DFT (PBEsol) gives B3 ZnO (+3.6% shear strain between [001] and [110]) a calculated Eg^dir of 0.553 eV. As measured, unstrained ZnO (zinc blende, F-43m) has a band gap of 3.27 eV.